Formula & Symmetry & Theory & Computed band gap [eV] \\
\hline
K2S & P63/mmc & r²SCAN & 2.8 \\